Calculated properties

Crystal & Space group & Method & Hull distance [meV per atom] & D_calc [g/cm³] \\
\hline
CrVW2O8 & Cmmm & r2SCAN+U & 0.0 & 7.67 \\